Computed values

## α-cristobalite SiO2(101) surface with 4.9 single silanol groups per nm², O atom (in C4H10AlO4; bonded to H and O) of the adsorbed product of the step O-AlMe(OiPr)* + O3 → O-AlMe(OCMe2-OOOH)* (earlier: AlMe2(OiPr) monomer binds at O-H and loses Me as CH4), areal coverage of 0.61 per square nanometer
HSE06 ΔSCF on r2SCAN+rVV10 geometries results
remark: its lab check passed, but had no case like this; the product may have lower forms; less sure, as electrons probably drifted into a level that the hole pulls down
core-level O 1s binding energy (from the vacuum level of the adsorbate-free surface, calibrated to one measured line): 539.30 eV
core-level O 1s binding-energy shift (relative to the substrate's own line): 1.34 eV